DFT results

GGA-PBEsol gives MgI2 in P63/mmc an elastic constant C11 of 23.50 GPa, an elastic constant C12 of 23.28 GPa, an elastic constant C13 of 10.64 GPa, an elastic constant C33 of 80.99 GPa and an elastic constant C44 of 11.20 GPa. MACE-MPA-0 (machine-learned potential) gives Ag2 Hg1 O4 Ti1 in P-3m1, No. 164 an elastic constant C11 of 117.2 GPa, an elastic constant C12 of 60.52 GPa, an elastic constant C13 of 83.98 GPa, an elastic constant C33 of 229.8 GPa and an elastic constant C44 of -12.32 GPa. MACE-MPA-0 (machine-learned potential) predicts that Mo1 Ni1 in Pm-3m, No. 221 (remark: doubtful: the cell is unstable against strain in DFT) has an elastic constant C11 of 89.41 GPa, an elastic constant C12 of 255.7 GPa and an elastic constant C44 of 76.42 GPa. SevenNet-0 (machine-learned potential) gives platinum monogermanide (PtGe) in F-43m, No. 216 an elastic constant C11 of 64.28 GPa, an elastic constant C12 of 89.31 GPa and an elastic constant C44 of -18.16 GPa. r²SCAN predicts that Fe4P in Pm-3m (remark: doubtful) has an elastic constant C11 of 257.3 GPa, an elastic constant C12 of 38.40 GPa and an elastic constant C44 of -66.07 GPa. PET-OMAD-S (machine-learned potential) gives Ag1 Cu1 Sn1 in I4mm, No. 107 an elastic constant C11 of 80.33 GPa, an elastic constant C12 of 91.73 GPa, an elastic constant C13 of 85.16 GPa, an elastic constant C33 of 158.1 GPa and an elastic constant C44 of 24.90 GPa. PET-OMat-S (machine-learned potential) gives Au3 In1 Pd1 in P3m1, No. 156 an elastic constant C11 of 109.0 GPa, an elastic constant C12 of 90.92 GPa, an elastic constant C13 of 85.19 GPa, an elastic constant C33 of 146.8 GPa and an elastic constant C44 of -0.95 GPa. SevenNet-l3i5 (machine-learned potential) gives Ag2 Pt1 Zn1 in P4/mmm, No. 123 (remark: doubtful: it relaxed to a cell whose proportions differ from the given one's by over 8%) an elastic constant C11 of 84.55 GPa, an elastic constant C12 of 130.5 GPa, an elastic constant C13 of 101.6 GPa, an elastic constant C33 of 201.8 GPa and an elastic constant C44 of 21.92 GPa. PET-MAD-S 1.6 (machine-learned potential) gives Hg1 Pb2 S3 in P-3m1, No. 164 an elastic constant C11 of 63.57 GPa, an elastic constant C12 of 70.19 GPa, an elastic constant C13 of 47.15 GPa, an elastic constant C33 of 87.74 GPa and an elastic constant C44 of -4.67 GPa. PET-OMat-S (machine-learned potential) predicts that Au1 Ga1 Se1 Te1 in P4mm, No. 99 has an elastic constant C11 of 77.38 GPa, an elastic constant C12 of 30.21 GPa, an elastic constant C13 of 4.33 GPa, an elastic constant C33 of 5.06 GPa and an elastic constant C44 of -0.28 GPa. GGA-PBE predicts that ordered RbI₀.₅Br₀.₅ in P4/mmm, No. 123 (in the unit cell of Cs₂IBr) has an elastic constant C11 of 20.86 GPa, an elastic constant C12 of -1.13 GPa, an elastic constant C13 of -0.86 GPa, an elastic constant C33 of 20.53 GPa and an elastic constant C44 of -2.11 GPa. GFN1-xTB (tight binding) gives hexagonal close-packed palladium an elastic constant C11 of 160.6 GPa, an elastic constant C12 of 163.4 GPa, an elastic constant C13 of 125.8 GPa, an elastic constant C33 of 195.7 GPa and an elastic constant C44 of 20.09 GPa. GGA-PBE gives isoferroplatinum (Pt₃Fe) (remark: not the ground state; doubtful) an elastic constant C11 of 304.4 GPa, a Poisson's ratio (Hill average) of 0.341 and a longitudinal speed of sound in a polycrystal of 4.319 km/s. MACE-MPA-0 (machine-learned potential) predicts that iron platinum (FePt) in Pm-3m, No. 221 (remark: not the ground state) has an elastic constant C11 of 85.87 GPa, an elastic constant C12 of 249.3 GPa and an elastic constant C44 of 105.4 GPa. SevenNet-l3i5 (machine-learned potential) gives Ir2 Pd1 Si3 in P4mm, No. 99 (remark: doubtful: it relaxed to a cell whose proportions differ from the given one's by over 8%) an elastic constant C11 of 197.2 GPa, an elastic constant C12 of 251.1 GPa, an elastic constant C13 of 183.5 GPa, an elastic constant C33 of 288.1 GPa and an elastic constant C44 of 55.86 GPa. GGA-PBEsol gives Au1 In1 O1 in P4/mmm, No. 123 (remark: doubtful: the cell is unstable against strain in DFT) an elastic constant C11 of 90.33 GPa, an elastic constant C12 of 110.5 GPa, an elastic constant C13 of 91.69 GPa, an elastic constant C33 of 119.6 GPa and an elastic constant C44 of -7.16 GPa.